r2SCAN meta-GGA run on TlY2PuO8 (Cmmm) finished: electron effective mass m* = 32.00 m_0
r2SCAN+rVV10 run on Rb2TlCl3 (#71) finished: electron effective mass m* = 0.78 m_0
r2SCAN+U run on Ag3MnO4 (#15) finished: electron effective mass m* = 1.80 m_0
r2SCAN meta-GGA run on AgBi4F13 (#82) finished: electron effective mass m* = 3.60 m_0
r2SCAN+U run on V4O5(PO4)2 (#1) finished: electron effective mass m* = 2.60 m_0
r2SCAN+U run on Ba2CoTeO6 (#225) finished: electron effective mass m* = 0.32 m_0
r2SCAN+rVV10 run on C30H24Cl2CuN4O2 (#2) finished: electron effective mass m* = 8.10 m_0
r2SCAN meta-GGA run on Tl2CrO4 (#62) finished: electron effective mass m* = 3.50 m_0
r2SCAN+U run on CuFeV4O12 (#5) finished: electron effective mass m* = 8.00 m_0
r2SCAN+rVV10 run on LaCuTe2 (#14) finished: electron effective mass m* = 0.34 m_0
r2SCAN meta-GGA run on CuGeO3 (#2) finished: electron effective mass m* = 5.10 m_0
r2SCAN+U run on CaMn2O4 (Fddd) finished: electron effective mass m* = 1.20 m_0
r2SCAN meta-GGA run on NaY2OsO6 (P21/c) finished: electron effective mass m* = 6.50 m_0
r2SCAN meta-GGA run on TlRu(SO4)2 (#12) finished: electron effective mass m* = 43.00 m_0
r2SCAN meta-GGA run on Li4HfS4 (#12) finished: electron effective mass m* = 0.64 m_0
r2SCAN+U run on AlCrF6 (#163) finished: electron effective mass m* = 45.00 m_0
r2SCAN+rVV10 run on CaSn2Se3 (#164) finished: electron effective mass m* = 0.22 m_0
r2SCAN+U run on NaLi3Ni4F12 (Im-3) finished: electron effective mass m* = 8.70 m_0
r2SCAN+rVV10 run on Fr2GaAlSe4 (#5) finished: electron effective mass m* = 0.30 m_0
r2SCAN+U run on Sr3LaMn2Ti2O12 (#1) finished: electron effective mass m* = 3.50 m_0
r2SCAN+rVV10 run on ordered ScBr0.5Cl1.5 (#12) finished: electron effective mass m* = 2.60 m_0
r2SCAN+U run on Cr2P4O13 (#14) finished: electron effective mass m* = 4.70 m_0
r2SCAN meta-GGA run on IrGeP (#31) finished: electron effective mass m* = 0.73 m_0
r2SCAN meta-GGA run on Al11O15N (#1) finished: electron effective mass m* = 0.40 m_0